Simulation summary

With DFT (PBE), we obtain for NiPtFe₂ (space group Cmmm) an average DOS within approximately ±0.2 eV of the Fermi level of 0.612 states/eV per atom, a spin polarization P close to the Fermi level of -39.88 % and a highest spin moment of any atom of 2.727 μ_B.

Calculations on diamond (C) (+1% equibiaxial strain in (001)) with GFN1-xTB (tight binding) (remark: without LO-TO splitting) yield a maximum zone-center phonon frequency (no LO-TO splitting) of 1303 cm-1. Measurements on unstrained C (diamond, Fd-3m) find a highest zone-centre phonon of 1332 cm⁻¹ (single crystal, T2g, Raman).

With PBE+D4, we obtain for In6AlAs7 (space group I-4m2) (-1.5% uniaxial strain along [110]) a calculated bandgap energy of 0.00 eV.

With r2SCAN meta-GGA, we obtain for TlScS₂ (space group P6₃/mmc) (under +1.8% shear between [0001] and [1-100]) (remark: doubtful) an effective mass of electrons of 1.40 m0.

With DFT (PBEsol), we obtain for InCuTb (space group P-62m) (-1.5% equibiaxial strain in (0001)) a cell volume per atom of 20.2 Å³ per atom.

With HSE06@PBE, we obtain for CaLiBr₃ (space group Pm-3m) a calculated bandgap energy of 4.01 eV.

Calculations on Sb₂WO₆ (space group Aea2) (-3% equibiaxial strain in (001)) with DFT-LDA yield a ⟨σ∥⟩ (tension positive) of -7.212 GPa.

With DFT-LDA, we obtain for TiAlSrLaO₆ (space group F-43m) a formation energy of -3.61 eV atom⁻¹.